First-principles data

r2SCAN meta-GGA predicts that Ga2Li (Imma) has an atomic volume of 17.1 Å³/atom.

r²SCAN+rVV10 with independent particles and r²SCAN+rVV10's gap, at long wavelengths gives BiSF (P4/nmm) a static birefringence Δn (IPA) of 0.714 and an index of refraction n(λ → ∞) at the independent-particle level of 3.32.

r2SCAN meta-GGA predicts that Li2PdPt (Imm2) has a crystallographic density Dx of 9.60 g cm⁻³, an E_hull (compound itself excluded from the hull) of -1 meV per atom and an electronic DOS g(EF) of 0.30 per eV per atom.

r²SCAN, from the Fermi surface gives L12 Pt3Fe (Pm-3m) a mean free-carrier plasma frequency ωpl of 4.21 eV.

r²SCAN+D4 gives bismuth chloride (BiCl3) (R-3c) a formation energy from the elements of -1.19 eV atom⁻¹. In the lab, BiCl3 (phase not stated) shows a formation enthalpy of -379 kJ/mol, or -0.982 eV/atom (298 K).

r²SCAN+rVV10 predicts that IrMg2BaH8 (R-3m) has a minimum plasma energy over polarizations of 2.75 eV, a flat-surface absorptance averaged over the solar spectrum of 67 %, a quasi-static Q_LSPR (−ε1/ε2) at 633 nm of 0.56, a R at 633 nm of 41 %, a visible light transmission (VLT) at 10 nm film thickness of 85 % and a difference in reflectivity between polarization directions at a wavelength of 633 nm of 45 points.

r²SCAN+rVV10 gives Be2CaSb2 (P-3m1) a theoretical direct gap Eg^dir of 1.27 eV.

r2SCAN meta-GGA gives AgBiSnS3 (Pmc21) an atomic volume of 27.3 Å³/atom.

r2SCAN meta-GGA predicts that SrReN3 (R3c) has a net spin moment of 0.00 μ_B/atom.

DFT (PBEsol) predicts that RuLaGeH (P4/nmm) has a lowest principal resistivity ρ_min at room temperature (phonon scattering only) of 43.99 μΩ-cm, an electrical resistivity anisotropy ratio (max/min) of 1.56, an electron-phonon resistivity at 77 K in the Ziman approximation of 8.97 μΩ-cm, a phonon-limited temperature coefficient of resistivity α (300 K) of 0.36 % per K, a Drude relaxation time at room temperature of 17.0 fs and a plasma frequency (PBEsol) of 2.40 eV.

r²SCAN, of the electrons alone, at long wavelengths gives HfBa2Te2Se2 (Pnma) a linear birefringence of 0.138 and a real part of the refractive index of 2.430.

PBE, for the best-conducting or the mean polarisation predicts that BaSrAl4 (F-43m) (wavelength: 633, thickness: 10) has an energy ħω_pl of the lowest plasma resonance (highest-conductivity or mean polarisation) of 11.15 eV.

r²SCAN+rVV10 predicts that potassium sulfite (K2SO3) (P-3m1) has a net spin moment of 0.00 μ_B/atom.

r2SCAN meta-GGA predicts that PrLaC4 (P4/mmm) (remark: 4f moments left out) has a net spin moment of 0.00 μ_B/atom.

r2SCAN meta-GGA predicts that MgZn (P213) has a theoretical bandgap of 0.00 eV. Experimentally, MgZn (oP4 (AuCd type), Pmma) has a band gap of 0 eV (a metal, no gap).

r²SCAN, of the electrons alone, at long wavelengths gives Th2K2P3F (P-6m2) a real part of the refractive index of 2.720 and a linear birefringence of 1.045.